Calculations on an O dopant on a S site (O_S) in 2H-MoS2 (space group P63/mmc, no. 194) (2H polytype, at the measured lattice, charge 0, atom: Mo with 1 O at 2.07 Å and 5 S at 2.39 to 2.41 Å, 2.1 Å from the defect) with PBEsol ΔSCF on r2SCAN geometries (remark: such values missed their lab check, which had only other elements) yield a Mo 3d BE shift vs. pristine crystal of 0.23 eV.

With PBEsol ΔSCF on HSE06+D3(BJ) geometries, we obtain for a Mo atom (bonded to 6 S at 2.39 Å; 3.1 Å into the monolayer MoS2 from the interface) in a stack of monolayer MoS2 capped with amorphous Al2O3 (remark: atoms' shifts narrowly missed their lab check; one small model of the interface) a core-level Mo 3d binding-energy shift (relative to the mean line inside the monolayer MoS2) of 0.01 eV, an initial-state part of the Mo 3d shift (relative to the mean line inside the monolayer MoS2) of 0.01 eV and a final-state (screening) part of the Mo 3d shift (relative to the mean line inside the monolayer MoS2) of 0.00 eV.

Calculations on the complex formed by a Mo dopant on a W site and a vacant Se site (Mo_W–Va_Se) in 2H-WSe2 (2H polytype, at the measured lattice, charge 0, atom: Mo with 5 Se at 2.49 to 2.53 Å and 2 W at 3.09 Å, part of the defect) with HSE06 ΔSCF on r2SCAN geometries (remark: such values missed their lab check, which had only other elements) yield a ΔE_B(Mo 3d) relative to Mo_W (q = 0) of 0.02 eV.

With PBEsol ΔSCF on r2SCAN geometries, we obtain for a Mo atom (bonded to 1 O at 2.14 Å, 8 Mo at 2.64 to 3.17 Å and 1 Nb at 3.13 Å; bonded to the added Nb; in the electrode's outer plane) at Nb on Al's site (2.1 Å into the amorphous Al2O3 from the electrode's outer plane) in a stack of Mo(110)/a-Al2O3/Mo(110) MIM structure with 6.2 added oxygen atoms per nm² (remark: atoms' shifts narrowly missed their lab check; one small model of the interface; the stack has a lower, rebuilt form) a Mo 3d binding energy shift with respect to the same atom without the defect of -0.12 eV, a Mo 3d core-level shift in the initial-state approximation, with respect to the same atom in the absence of the defect of -0.11 eV and a final-state (screening) contribution to the Mo 3d binding energy shift relative to the same atom in the defect-free structure of -0.01 eV.